Crystal & Space group & System & Theory & Energy relative to the unstrained cell [meV/atom] & Uniaxial stress, positive in tension [GPa] \\
\hline
ZnAg$_{2}$SiO$_{4}$ & Pc & +1% [001] uniaxial strain & PET-MAD-S 1.6 (machine-learned potential) & 0.257 & 0.600 \\